{"formula": "NH* → H* + N* on NH-precovered Ir(111) (5.8 NH/nm²)", "case": "1.03 nm² surface supercell", "xc": "RPBE//rev-vdW-DF2", "remark": "the layer rearranges into a higher form than its reference, and a lower one may exist", "Ea from the adsorbed reactant [eV]": 0.98, "Ea,rev (from separately adsorbed products) [eV]": 0.97, "change in apparent activation energy relative to the clean surface, both measured from the gas phase [eV]": 0.72}
{"formula": "reaction Al(N(CH3)2)(EtCp)* → Al(EtCp)* + N(CH3)2* on Al/Co-terminated CoAl(110)", "xc": "RPBE//rev-vdW-DF2", "Ea from the adsorbed reactant [eV]": 0.63}
{"formula": "dissociation of SiHOCH3* into SiOCH3* and H* on the Si-terminated HfSi(210) surface (lattice parameters b < c < a)", "xc": "r²SCAN+rVV10//rev-vdW-DF2", "remark": "the same calculation in rev-vdW-DF2 missed its lab check", "Ea from the adsorbed reactant [eV]": 0.63}
{"formula": "the reaction RhCl(CO)2* → Rh(CO)2* + Cl* on Rh(111) precovered with 7.9 CO per nm²", "case": "1.01 nm² cell", "xc": "RPBE//rev-vdW-DF2", "remark": "an adsorbed state may be short-lived; the barrier may be too high, as the path starts above the reactants' lowest state; the layer rearranges into a higher form than its reference, and a lower one may exist", "Ea from the adsorbed reactant [eV]": 0.19}
{"formula": "reaction Ti(CH3CH(CH3)O)4* → Ti(CH3CH(CH3)O)3(CH3C(CH3)O)* + H* on N/Ti-terminated TiN(100)", "xc": "rev-vdW-DF2", "remark": "this method missed its lab check; the barrier may be too low, as DFT didn't follow the whole path", "Ea from the adsorbed reactant [eV]": 1.79, "apparent activation energy relative to the gas-phase reactant [eV]": -2.12}
{"formula": "loss of one H atom from adsorbed CH2NH2 to the W(110) surface, leaving CH2NH* and H*", "xc": "optB88-vdW//rev-vdW-DF2", "remark": "the same calculation in rev-vdW-DF2 missed its lab check", "Ea from the adsorbed reactant [eV]": 1.03}
{"formula": "SiF2I* dissociation to SiF2* + I* on the NiSi(111) surface exposing both Ni and Si", "xc": "optB88-vdW//rev-vdW-DF2", "remark": "the same calculation in rev-vdW-DF2 missed its lab check", "Ea from the adsorbed reactant [eV]": 0.19}
{"formula": "reaction Zn(C2H5)(dmap)* → Zn(dmap)* + C2H5* on Ni(111)", "case": "dmap: 1-dimethylamino-2-propoxide", "xc": "optB88-vdW//rev-vdW-DF2", "remark": "the same calculation in rev-vdW-DF2 missed its lab check", "Ea from the adsorbed reactant [eV]": 0.34, "apparent activation energy relative to the gas-phase reactant [eV]": -2.11}
{"formula": "ALD surface step Al(CH3CH(CH2)CH3)F2* → AlF2* + CH3CH(CH2)CH3* on the Al/Ni-terminated NiAl(110) slab", "xc": "r²SCAN+rVV10//rev-vdW-DF2", "remark": "the same calculation in rev-vdW-DF2 missed its lab check", "Ea from the adsorbed reactant [eV]": 0.92, "apparent activation energy relative to the gas-phase reactant [eV]": -1.27}
{"formula": "elementary step N2* → 2N* on Mo(110) with a F precoverage of 10.7 × 10¹⁴ atoms/cm²", "case": "1.12 nm² surface supercell", "xc": "RPBE//rev-vdW-DF2", "remark": "the layer rearranges into a higher form than its reference, and a lower one may exist; the layer has a lower arrangement that the search missed", "Ea from the adsorbed reactant [eV]": 0.82, "Ea,rev (from separately adsorbed products) [eV]": 2.85}
{"formula": "reaction SiN(C(CH3)(NCH3))(CH3)* → Me-amd* + Si* on Sc/Si-terminated ScSi(010) (axes c < a < b)", "case": "Me-amd: N,N'-dimethylacetamidinate", "xc": "rev-vdW-DF2", "remark": "this method missed its lab check; the program warned about an electronic state", "Ea from the adsorbed reactant [eV]": 0.09}
{"formula": "SiH3I* dissociation to SiH2I* + H* on the Ti5Si3(0001) surface exposing both Si and Ti", "xc": "RPBE//rev-vdW-DF2", "remark": "its magnetic state may differ from rev-vdW-DF2's; the program warned about an electronic state; an adsorbate has partly split; the barrier may be too low, as DFT didn't follow the whole path; it probably has a faster way to split", "Ea from the adsorbed reactant [eV]": 0.41}